Computed values

Task: estimate the HSE06 result for GeS₇Sb₃Sc (P3m1, no. 156) (-1% uniaxial strain along [0001]).
Answer: calculated smallest direct gap 0.985 eV

Task: estimate the r²SCAN result for ScGe2SbTe5 (P3m1).
Answer: calculated smallest direct gap 0.356 eV

Task: estimate the HSE06+D3(BJ)-ATM result for BiKO₆Ti₂ (Fm3̄m, no. 225).
Answer: calculated smallest direct gap 3.255 eV
Measurements on K0.5Bi0.5TiO3 (alloy, P4mm) find an optical gap of 3.01 eV (ceramic, direct-gap Tauc plot, UV-visible Tauc plot).

Q: What does HSE06 give for O₄SiSn (Cmmm, no. 65)?
A: The calculated smallest direct gap is 3.998 eV.

Task: estimate the B3LYP result for silicon(IV) sulfide (P2₁/c, no. 14) (+1% biaxial strain in the (100) plane).
Answer: calculated smallest direct gap 4.666 eV

Q: What does r2SCAN+SOC give for 3C-carborundum (F4̄3m, no. 216)?
A: The calculated smallest direct gap is 5.025 eV.
Experimentally, SiC (F-43m) has a smallest direct gap of 6.0 eV (cubic, 300 K).

Task: estimate the HSE06+D3(BJ) result for Cd₄Hg₂SSe₅ (P3m1, no. 156) (+1.6% biaxial strain in the (11-20) plane, other dimensions held).
Answer: calculated smallest direct gap 0.606 eV

Q: What does LDA give for Hf₃O₈Zr (Amm2, no. 38)?
A: The calculated smallest direct gap is 4.461 eV.

Task: estimate the LDA result for CaCH2O3Cl (C2/m).
Answer: calculated smallest direct gap 3.621 eV

Task: estimate the HSE06@PBE result for Al₃Ga₂InN₆ (Cm, no. 8) (+1% uniaxial strain along [001], other dimensions held).
Answer: calculated smallest direct gap 3.140 eV

Task: estimate the HSE06@PBE result for AlGaNP (Pmc2₁, no. 26) (+1.5% biaxial strain in the (001) plane, other dimensions held).
Answer: calculated smallest direct gap 1.047 eV

Q: What does HSE06@PBE give for STeW (P6₃mc, no. 186)?
A: The calculated smallest direct gap is 1.996 eV.